Calculated properties

When thermal ALD of TiN on N/Ti-terminated TiN(100) from TiCpCl3, then N2H4 (doses: 10 Pa for 2 s then 100 Pa for 10 s, with 5 s purges) is calculated with a mean-field microkinetic model on r2SCAN+rVV10//rev-vdW-DF2 (worse than guessing on published processes) (remark: this model missed its lab check; the model lacks some of a nitride's states, so a lack of growth may be false; the model has no sink for the precursor's carbon, so any that stays limits growth; no growth of TiN; that may be false, as this functional puts deposition too far uphill), the net N growth per cycle (400 °C) is 0.011 atoms/nm² and the net Ti growth per cycle (400 °C) is 0.011 atoms/nm².